{"compound": "a single W adatom on Ru(0001) with a quarter monolayer of N", "method": "transition-state theory on PBEsol", "remark": "not checked against measurements; the added element's arrangement is assumed", "hopping rate per path in the easiest direction at 25 °C [s⁻¹]": 0.10, "hopping rate per path in the easiest direction at 100 °C [s⁻¹]": 51, "hopping rate per path in the easiest direction at 250 °C [s⁻¹]": 62000, "hopping rate per path in the easiest direction at 400 °C [s⁻¹]": 3.1e+06}
{"compound": "individual tungsten atom adsorbed on Al(111) with 1/4 ML of tungsten embedded in the first atomic layer", "method": "transition-state theory on PBEsol", "remark": "not checked against measurements; the adatom is partly embedded, or the surface buckles under it; the added element's arrangement is assumed; the prefactor is assumed, and may be tenfold off", "hopping rate per path in the easiest direction at 25 °C [s⁻¹]": 1.5e-25, "hopping rate per path in the easiest direction at 100 °C [s⁻¹]": 6.7e-18, "hopping rate per path in the easiest direction at 250 °C [s⁻¹]": 3.9e-09, "hopping rate per path in the easiest direction at 400 °C [s⁻¹]": 0.00030}
{"compound": "single W adatom on one layer of pseudomorphic Rh on Cu(111)", "method": "transition-state theory on r²SCAN+rVV10", "remark": "not checked against measurements; the program warned about an electronic state; the slab's magnetism may be an artefact; the added element's arrangement is assumed; the prefactor is assumed, and may be tenfold off", "hopping rate per path in the easiest direction at 25 °C [s⁻¹]": 3.2e+08, "hopping rate per path in the easiest direction at 100 °C [s⁻¹]": 2.9e+09, "hopping rate per path in the easiest direction at 250 °C [s⁻¹]": 3.9e+10, "hopping rate per path in the easiest direction at 400 °C [s⁻¹]": 1.8e+11}
{"compound": "single In adatom on θ-TaN(0001) carrying a complete NH layer on the next N sites", "method": "transition-state theory on RPBE with rev-vdW-DF2's prefactor", "remark": "the same calculation in r2SCAN+rVV10 missed its lab check on barriers; an idealized termination; only a scale, as the barrier is under 3 kT", "hopping rate per path in the easiest direction at 25 °C [s⁻¹]": 1.1e+11, "hopping rate per path in the easiest direction at 100 °C [s⁻¹]": 2e+11, "hopping rate per path in the easiest direction at 250 °C [s⁻¹]": 3.9e+11, "hopping rate per path in the easiest direction at 400 °C [s⁻¹]": 5.6e+11}